{"compound": "SrC₂N₂S₂", "space_group": "C2/c, monoclinic", "system": "Y atom occupying a Sr lattice site (YSr), 1 in 4", "method": "DFT-PBE", "remark": "doubtful", "net spin magnetization integrated over the cell [μ_B]": 0.498, "largest single-site spin moment (m_max) [μ_B]": 0.135}
{"compound": "Ga₄Al₂N₃P₃", "space_group": "P3m1, trigonal", "system": "neutral P vacancy (VP) (site 2 of 3), 36-atom cell", "method": "RPBE", "remark": "doubtful", "net spin magnetization integrated over the cell [μ_B]": 0.150, "largest single-site spin moment (m_max) [μ_B]": 0.035}
{"compound": "SnSiC2", "space_group": "P3m1", "system": "neutral C vacancy (site 4 of 6), 36-atom cell", "method": "DFT (r2SCAN)", "remark": "doubtful", "net spin magnetization integrated over the cell [μ_B]": 0.124, "largest single-site spin moment (m_max) [μ_B]": 0.048}
{"compound": "LiVF₃", "space_group": "R3c, rhombohedral", "system": "Ti atom occupying a vanadium lattice site (Ti_V), 12.5% Ti", "method": "WC", "net spin magnetization integrated over the cell [μ_B]": 23, "largest single-site spin moment (m_max) [μ_B]": 2.593}
{"compound": "rock-salt SrO", "system": "Ag atom occupying a Sr lattice site (AgSr), 25% Ag", "method": "WC", "remark": "doubtful", "net spin magnetization integrated over the cell [μ_B]": 0.168, "largest single-site spin moment (m_max) [μ_B]": 0.050}
{"compound": "Rb2MnF4", "space_group": "Fmmm", "system": "Au substituting for Mn, 1 in 4", "method": "DFT-PBEsol", "net spin magnetization integrated over the cell [μ_B]": 3.999, "largest single-site spin moment (m_max) [μ_B]": 4.483}
{"compound": "B1 PbSe", "system": "neutral Pb vacancy (VPb), 32-atom cell", "method": "DFT-PBE", "remark": "doubtful", "net spin magnetization integrated over the cell [μ_B]": 0.297, "largest single-site spin moment (m_max) [μ_B]": 0.015}
{"compound": "sinoite (Si₂N₂O)", "system": "Bi atom occupying a Si lattice site (BiSi), 1 in 12", "method": "PBE+D3(BJ)", "net spin magnetization integrated over the cell [μ_B]": 1, "largest single-site spin moment (m_max) [μ_B]": 0.276}
{"compound": "CaMg₄O₅", "space_group": "R-3m, rhombohedral", "system": "P atom occupying an O lattice site (PO) (site 2 of 3), 6.67% P", "method": "DFT-PBE", "net spin magnetization integrated over the cell [μ_B]": 1, "largest single-site spin moment (m_max) [μ_B]": 0.684}
{"compound": "zinc-blende ZnS", "system": "neutral Zn vacancy (VZn), 32-atom cell", "method": "DFT (LDA)", "remark": "doubtful: the moment doesn't fit the electron count, so bands are partly filled on this k-mesh", "net spin magnetization integrated over the cell [μ_B]": 0.599, "largest single-site spin moment (m_max) [μ_B]": 0.053}
{"compound": "PbSiC2", "space_group": "P3m1", "system": "N substituting for C (next to 1 Si), 25% N", "method": "HSEsol", "remark": "doubtful", "net spin magnetization integrated over the cell [μ_B]": 0.360, "largest single-site spin moment (m_max) [μ_B]": 0.163}
{"compound": "calcite CaCO3", "space_group": "R-3c", "system": "neutral Ca vacancy, 40-atom cell", "method": "DFT-PBE", "net spin magnetization integrated over the cell [μ_B]": 2, "largest single-site spin moment (m_max) [μ_B]": 0.176}
{"compound": "zinc-blende InN", "system": "neutral In vacancy (VIn), 32-atom cell", "method": "DFT-PBEsol", "net spin magnetization integrated over the cell [μ_B]": 3.052}
{"compound": "ordered W₀.₅Mo₀.₅Se₁.₅Te₀.₅", "space_group": "P3m1, trigonal", "system": "neutral W vacancy (VW), 24-atom cell", "method": "HSE03", "net spin magnetization integrated over the cell [μ_B]": 0.000, "largest single-site spin moment (m_max) [μ_B]": 0.000}
{"compound": "tetragonal ZrO₂", "system": "Nb atom occupying a Zr lattice site (NbZr), 1 in 8", "method": "DFT-PBEsol", "net spin magnetization integrated over the cell [μ_B]": 1, "largest single-site spin moment (m_max) [μ_B]": 0.430}
{"compound": "zinc-blende AlP", "space_group": "F-43m, cubic", "system": "Zn atom occupying an Al lattice site (ZnAl), 1 in 27", "method": "DFT-PBE", "remark": "doubtful", "net spin magnetization integrated over the cell [μ_B]": 0.189, "largest single-site spin moment (m_max) [μ_B]": 0.012}
{"compound": "Ga₂AlAs₂Sb", "space_group": "Imm2, orthorhombic", "system": "neutral Ga vacancy (VGa) (next to 4 As), 30-atom cell", "method": "DFT (r2SCAN)", "remark": "doubtful: the moment doesn't fit the electron count, so bands are partly filled on this k-mesh", "net spin magnetization integrated over the cell [μ_B]": 0.852, "largest single-site spin moment (m_max) [μ_B]": 0.053}
{"compound": "GaAlO₃", "space_group": "R-3, rhombohedral", "system": "Pb atom occupying a Ga lattice site (PbGa), 1 in 8", "method": "PBE+D3", "net spin magnetization integrated over the cell [μ_B]": 0.926, "largest single-site spin moment (m_max) [μ_B]": 0.245}
{"compound": "ordered Ge₀.₅Si₂.₅N₄", "space_group": "Pm, monoclinic", "system": "C atom occupying a N lattice site (CN) (site 7 of 8), 6.25% C", "method": "DFT-PBEsol", "net spin magnetization integrated over the cell [μ_B]": 0.999, "largest single-site spin moment (m_max) [μ_B]": 0.341}
{"compound": "HfZrSi2O8", "space_group": "I-4", "system": "Ga substituting for Si (site 1 of 2), 1 in 4", "method": "DFT-PBE", "net spin magnetization integrated over the cell [μ_B]": 1, "largest single-site spin moment (m_max) [μ_B]": 0.088}
{"compound": "MnP2GeSe6", "system": "neutral Se vacancy in a sheet, 30-atom cell", "method": "DFT-PBEsol", "net spin magnetization integrated over the cell [μ_B]": 15, "largest single-site spin moment (m_max) [μ_B]": 4.054}
{"compound": "ordered InAs₀.₂Sb₀.₈", "space_group": "I-4m2, tetragonal", "system": "Ti atom occupying an In lattice site (TiIn) (site 3 of 3), 20% Ti", "method": "DFT-PBEsol", "net spin magnetization integrated over the cell [μ_B]": 0.920, "largest single-site spin moment (m_max) [μ_B]": 0.755}
{"compound": "Sc₃YAl₂N₆", "space_group": "C2, monoclinic", "system": "Cd atom occupying an Al lattice site (CdAl) (6-fold site), 1 in 6", "method": "PBE0", "remark": "doubtful", "net spin magnetization integrated over the cell [μ_B]": 0.250, "largest single-site spin moment (m_max) [μ_B]": 0.064}
{"compound": "cubic Y₂O₃", "system": "neutral Y vacancy (VY) (site 1 of 2), 40-atom cell", "method": "DFT-PBEsol", "net spin magnetization integrated over the cell [μ_B]": 3, "largest single-site spin moment (m_max) [μ_B]": 0.298}